Simulation summary

GLLB-SC predicts that Sn3SiGe2N8 (space group Cm) has an effective mass of electrons of 0.18 m₀.